Computed values

Ra2Ba2CuAsS3 (P63/mmc) | r²SCAN | volumetric mass density: 5.60 g/cm³ | decomposition energy (negative if stable): 20 meV/atom | cohesive energy per atom: 4.34 eV/atom
K6PdAs2 (R-3m) | r2SCAN+rVV10 | volumetric mass density: 2.89 g/cm³ | decomposition energy (negative if stable): 6 meV/atom | cohesive energy per atom: 2.21 eV/atom